First-principles data

Compound, System, Method, Remark, Result
gaseous RuCpMe(CO)2⁻, "doublet, anion of: dicarbonyl(cyclopentadienyl)(methyl)ruthenium", ωB97X-D3(BJ), -, zero-point vibrational energy 3.688 eV
gaseous AlOCl2⁻, "singlet, anion of: dichlorooxoaluminium", ωB97X-D3(BJ), -, zero-point vibrational energy 0.160 eV
gaseous AlClBr⁺, "singlet, cation of: bromochloroaluminium", ωB97X-D3(BJ), -, zero-point vibrational energy 0.085 eV
gaseous B(CH2Ph)Cl2⁺, "doublet, cation of: (benzyl)dichloroborane", ωB97X-D3(BJ), -, zero-point vibrational energy 3.403 eV
gaseous FeCl(CO)4⁺, "singlet, cation of: tetracarbonylchloroiron", ωB97X-D3(BJ), a ground state's spin is unsure, zero-point vibrational energy 0.970 eV
gaseous CrO2(OH)2⁺, "doublet, cation of: dihydroxodioxochromium", ωB97X-D3(BJ), -, zero-point vibrational energy 0.904 eV; lowest harmonic vibrational frequency 245 1/cm; highest vibrational frequency in the harmonic approximation 3734 1/cm
gaseous GaH2(NHtBu), name: (tert-butylamido)dihydridogallium, ωB97X-D3(BJ), -, zero-point vibrational energy 4.162 eV
gaseous InH2(iPr), name: dihydrido(isopropyl)indium, ωB97X-D3(BJ), -, zero-point vibrational energy 2.849 eV
gaseous CoCl2, name: cobalt dichloride, ωB97X-D3(BJ), -, zero-point vibrational energy 0.063 eV
gaseous ZrCl(OMe)2⁻, "singlet, anion of: chlorodimethoxozirconium", ωB97X-D3(BJ), -, zero-point vibrational energy 2.252 eV
gaseous Ga(SiH3)2, name: bis(silyl)gallium, ωB97X-D3(BJ), -, zero-point vibrational energy 1.327 eV
gaseous WO(NH2)2⁻, "doublet, anion of: diamidooxotungsten", ωB97X-D3(BJ), -, zero-point vibrational energy 1.367 eV; lowest harmonic vibrational frequency 104 1/cm; highest vibrational frequency in the harmonic approximation 3637 1/cm